Task: estimate the binary-encounter-Bethe (BEB) theory on G0W0 levels//ωB97X-D3(BJ) result for gaseous BF (name: boron monofluoride) (remark: not checked against measurements).
Answer: electron-impact ionization rate coefficient (Maxwellian electrons, kT = 2 eV) 5.9e-17 m³/s, electron-impact ionization rate coefficient (Maxwellian electrons, kT = 3 eV) 5.1e-16 m³/s, electron-impact ionization rate coefficient (Maxwellian electrons, kT = 5 eV) 3.4e-15 m³/s and electron-impact ionization rate coefficient (Maxwellian electrons, kT = 10 eV) 1.8e-14 m³/s

Task: estimate the PBEsol result for a random distribution of Ti on the Al sublattice of rhodium aluminide (RhAl) (space group Pm-3m) (11.8 defects per 100 lattice sites, i.e. 24% of the Al sublattice).
Answer: shortest distance from Ti to the nearest Ti 3.01 Å, shortest distance from Ti to the nearest Al 2.94 Å, shortest distance from Ti to the nearest Rh 2.55 Å, shortest distance from Al to the nearest Al 2.96 Å, shortest distance from Al to the nearest Rh 2.57 Å and shortest distance from Rh to the nearest Rh 2.94 Å

Task: estimate the HSE06//r2SCAN+rVV10 result for the surface obtained from clean α-Al<sub>2</sub>O<sub>3</sub>(1-102) by exchanging 4.1 O/nm² for 2 F apiece (simulation cell with a 1.22 nm² cross-section parallel to the surface) (remark: a rebuilt layer, which a real surface needn't reach).
Answer: highest occupied level of the slab's upper half (relative to vacuum) -9.21 eV and lowest unoccupied level of the slab's upper half (relative to vacuum) -2.64 eV

Task: estimate the HSE06 ΔSCF on r2SCAN geometries result for an O atom (neighbours Ga at 1.83 Å (which has 4 O), Ga at 1.93 Å (4 O), Ga at 1.94 Å (5 O)) in amorphous In-Ga oxide (In:Ga = 1:2) (defect-free, quenched sample 6) (remark: not checked against measurements; a learned potential made the glass).
Answer: core-level O 1s binding-energy shift (relative to its element's mean in the defect-free film) 0.66 eV

Q: What does PBEsol give for the band of the scissor of NH2 bonded to Si (3 modes per cell) at the reacting site before the step N-H* + Si(nPr)(OMe)3 → N-Si(nPr)(OMe)2* + MeOH on β-Si3N4(0001) with 6.0 NH2 and 6.0 NH per nm² (1.5 nm² cell) (remark: not checked against measurements)?
A: The infrared intensity (per cell, field normal to the surface) is 88 km/mol.

Task: estimate the PBEsol on HSE06 geometries result for Ni on Al's site in wurtzite AlN (space group P63mc) (charge -2, spin 1/2, about Cs symmetry, nucleus: N with 3 Al at 1.81 to 1.83 Å and 1 Ni at 2.07 Å, 2.07 Å from the atom with the most spin, mean of 2 alike).
Answer: isotropic ¹⁴N hyperfine coupling a 2.27 MHz, axial ¹⁴N hyperfine coupling b (A∥ = a + 2b) 1.57 MHz and net spin on the atom (in its Voronoi cell) 0.025 electrons

Task: estimate the optB88-vdW//rev-vdW-DF2 result for Al(CH<sub>3</sub>)<sub>3</sub> on the N(CH<sub>3</sub>)<sub>2</sub>-modified Al<sub>3</sub>Ta(110) slab (aluminum termination, initial N(CH<sub>3</sub>)<sub>2</sub> surface density 3.6 per nm²) (1.4 nm² of surface per periodic cell) (remark: the same calculation in rev-vdW-DF2 missed its lab check on clean surfaces; it may split as it lands).
Answer: adsorption energy (negative if bound) -0.69 eV

Task: estimate the r2SCAN result for a Zn atom (bonded to 4 O; 3.74 Å from the defect) at an O vacancy (charge +2; the missing O was bonded to 3 Ga; nearest metals Ga at 1.7 Å, Ga at 1.9 Å, Ga at 2.5 Å, Ga at 3.3 Å and Zn at 3.3 Å) in amorphous Ga-Zn oxide (Ga:Zn = 2:1) (remark: such values missed their lab check; a learned potential made the glass; includes a lasting rearrangement of the glass; the sign means little, as η is near 1).
Answer: quadrupole coupling C_Q of ⁶⁷Zn 18.8 MHz and field-gradient asymmetry η 0.97

Q: What does HSE06 give for a complex of Na in an interstitial position and Ga incorporated on the Si sublattice in α-quartz silica (space group P3<sub>2</sub>21) (charge +1, spin 1/2, about C1 symmetry, nucleus: O with 2 Si at 1.60 to 1.63 Å, 2.54 Å from the atom with the most spin) (remark: HSE06, which gave the structure, may spread the hole too far)?
A: The principal ¹⁷O hyperfine value (smallest in size) is -0.25 MHz, the principal ¹⁷O hyperfine value (middle in size) is -0.42 MHz, the principal ¹⁷O hyperfine value (largest in size) is -37.3 MHz and the core-polarization part of the isotropic ¹⁷O hyperfine coupling is 9.97 MHz.

Q: What does PBEsol give for Ta grain-boundary diffusion in fcc Rh along the Σ5 (210)[001] symmetric tilt boundary (remark: the same calculation in r2SCAN missed its lab check)?
A: The activation energy including any defect formation (along [001]) is 2.35 eV, the activation energy including any defect formation (along [1-20]) is 2.64 eV, the activation energy in the easiest direction minus the bulk's is -1.71 eV and the activation energy in the easiest direction minus the bulk's, plus the segregation energy is -1.83 eV.

Task: estimate the r2SCAN on HSE06 geometries result for a complex of F incorporated on the O sublattice and Al incorporated on the La sublattice in hexagonal lanthanum oxide (space group P-3m1) (charge 0, spin 1/2, on the O site with 6 La at a mean 2.73 Å, about C1 symmetry, nucleus: O with 4 La at 2.33 to 2.39 Å, 2.39 Å from the atom with the most spin) (remark: the cell is far too small for this state).
Answer: quadrupole coupling eQVzz/h of ¹⁷O 0.82 MHz and net spin on the atom (in its Voronoi cell) 0.069 electrons

Task: estimate the B2GP-PLYP-D3(BJ)//ωB97X-D3(BJ) result for gaseous NbCl5(SMe2) (name: pentachloro(dimethyl sulfide)niobium) (remark: not checked against measurements; DFT may falsely share the charge between the ion's pieces).
Answer: adiabatic ionization energy (the cation is in loosely held pieces) 8.88 eV